DFT results

Q: What does ωB97M-V//ωB97X-D3(BJ) give for the gas-phase dissociative ionization e⁻ + NbCl5(SMe2) → NbCl5⁺ + Me2S + 2 e⁻ (remark: not checked against measurements)?
A: The reaction threshold energy from thermochemistry at 0 K is 11.06 eV.

Task: estimate the PBEsol on r2SCAN+rVV10 geometries result for a free-standing (101) slab of polar orthorhombic (Pca21) HfO2 with 8 cation layers (polar axis c, with 1 HF taken up on each face per 36 Å² cell) (remark: not checked against measurements; includes the effect of the field from its faces' net charge; it may have no barrier to the lower form; only metastable).
Answer: surface excess energy per unit area relative to the parent crystal and gaseous HF at 0 K, averaged over both sides 0.726 J m⁻² and ΔE vs. bulk m-phase (P21/c) and free HF at 0 K 266.2 meV per cation

Q: What does transition-state theory on PBEsol give for a single Fe adatom at a square-microfacet (A-type) step on the Pd(111) surface (remark: the same calculation in r2SCAN+rVV10 missed its lab check on barriers; the adatom is metastable, as it's lower once it enters or rearranges the surface)?
A: The interlayer mass-transport rate per path, hopping mechanism, downward, at 25 °C is 2.3 s⁻¹, the interlayer mass-transport rate per path, hopping mechanism, downward, at 100 °C is 620 s⁻¹, the interlayer mass-transport rate per path, hopping mechanism, downward, at 250 °C is 370000 s⁻¹ and the interlayer mass-transport rate per path, hopping mechanism, downward, at 400 °C is 1.3e+07 s⁻¹.

Q: What does HISS + transition-state theory with a kT/h prefactor give for a three-Ga-backed N dangling-bond trap near SiO2 on polar-face GaN (0.9 Å into the GaN from interface 2, the N face, (000-1), of GaN against SiO2, total charge 0, reaction: N-H + H′2 → N-H′ + HH′) (remark: one path at one site in one model; an end point may not be fully relaxed; not checked against measurements)?
A: The common logarithm of the forward rate coefficient in s⁻¹, with zero-point correction, at 125 °C is -20.1, the common logarithm of the forward rate coefficient in s⁻¹, with zero-point correction, at 400 °C is -6.4, the log10 of the reverse-reaction rate per second with zero-point vibrational energy correction, 125 °C is -20.1 and the log10 of the reverse-reaction rate per second with zero-point vibrational energy correction, 400 °C is -6.4.

Task: estimate the rev-vdW-DF2 result for Ti(N(CH3)2)2Cl2 adsorbed on Al-terminated γ-TiAl(110) precovered with 3.7 CH3CH(CH2)CH3 per nm² (1.37 nm² cell) (remark: may include a further rebuilding of the surface; a rough estimate, and no saddle; the path's top lies elsewhere).
Answer: penetration barrier through the adlayer, relative to the gas-phase molecule 1.66 eV

Q: What does r2SCAN with HSE06 band edges give for interstitial B in ceria (CeO2) (Fm-3m) (with the pure elements as reservoirs) (remark: a lower state may be missing; not checked against measurements)?
A: The defect formation enthalpy with the Fermi energy at midgap is -2.07 eV and the stable charge state q at midgap E_F is 3 e.

Task: estimate the r2SCAN+rVV10 result for wurtzite AlN with 8.33% Ga and 8.33% Gd on the cation sublattice (stress-free, one quasi-random Al40Ga4Gd4N48 cell, uniform polarization reversal through the layered hexagonal structure).
Answer: c-axis spontaneous polarization, half the polarization change on switching 128.4 μC cm⁻², mean anion travel with respect to the cation sublattice 1.191 Å and path-averaged Z* per anion -2.97 e

Q: What does r2SCAN give for diffusion of the interstitial C along the (211) twin boundary in C11b WSi2 (remark: not checked against measurements; some host atoms leave their sites in the lowest form)?
A: The defect segregation energy with respect to bulk WSi2 (negative = bound) is -2.79 eV.

Q: What does r2SCAN+rVV10//rev-vdW-DF2 give for H loss from cyclo[CH(CH2CH3)CH2CH2CH2CH2]* to the surface, giving cyclo[C(CH2CH3)CH2CH2CH2CH2]* + H*, on Rh(100) (remark: not checked against measurements)?
A: The Δ_rE for separately adsorbed species is -0.09 eV.

Q: What does rev-vdW-DF2 give for an adlayer of atomic P on Al/Cu-terminated θ-CuAl2(101) (1.41 nm² cell) (remark: not checked against measurements; the surface itself rearranges)?
A: The average formation energy per adsorbate at a coverage of 6.4 nm⁻², relative to gas-phase PH3 and H2 is -0.82 eV and the average formation energy per adsorbate at a coverage of 8.5 nm⁻², relative to gas-phase PH3 and H2 is -0.71 eV.

Q: What does RPBE//rev-vdW-DF2 give for the reaction CH2OH* → CHOH* + H* on Si-terminated HfSi(210) (axes b < c < a) (remark: not checked against measurements)?
A: The Δ_rE for separately adsorbed species is 0.21 eV.

Task: estimate the DD-r2SCAN result for a nearest-neighbor Al(Si)–Al(Si) pair in α-quartz SiO2 (P3221) (in its lowest form at each charge) (remark: not checked against measurements).
Answer: defect relaxation volume in charge state -1 at E_F = E_VBM 18.8 Å3 and relaxation volume at charge -1, Fermi level at the bottom of the conduction band -1.8 Å3

Q: What does ωB97M-V//ωB97X-D3(BJ) give for the gas-phase EI fragmentation pathway Mn(SiH3)(CO)4 + e⁻ → [Mn(SiH3)(CO)3]⁺ + CO + 2e⁻ (remark: not checked against measurements; far from the other functionals; a ground state's spin is unsure)?
A: The reaction threshold energy from thermochemistry at 0 K is 8.27 eV.

Q: What does DD-PBE0 on HSE06 geometries give for W(i) in zinc-blende GaAs (charge +2, spin 1, about C3v symmetry, nucleus: Ga with 4 As at 2.44 to 2.48 Å, 4.72 Å from the atom with the most spin, mean of 6 alike)?
A: The local spin population from Voronoi analysis is 0.005 electrons.

Task: estimate the r2SCAN result for Sn(Pd) in hexagonal Pd2Si (P-62m) (the lowest of the inequivalent sites).
Answer: Sn Bader charge 0.69 e, local magnetic moment on Sn 0 μ_B, V_rel 14.9 Å3, shortest tin-palladium distance 2.63 Å and shortest tin-silicon distance 2.91 Å

Task: estimate the PBEsol result for a 4-atom Sn cluster on β-Si3N4(10-10) with 4.5 NH2 and 4.5 NH per nm² (lowest form found, unreacted with the surface) (remark: the same calculation in r2SCAN+rVV10 missed its lab check; may include a change of the surface itself; the program warned about an electronic state).
Answer: binding energy per atom relative to free atoms (positive = bound) 2.76 eV